DFT results

According to DFT-r2SCAN, neutral Au on the Al site in Zr-Pt-Au-Al compound Zr$_3$Pt$_2$AuAl$_3$ in P31m, No. 157 (54-atom cell, from the pure elements) has a formation energy of 0.49 eV.

According to N12, a neutral Zn vacancy in Sr2ZnO3 in Immm (30-atom cell, from the pure elements) (remark: doubtful: it includes the strain energy of another functional's geometry) has a formation energy of 3.50 eV.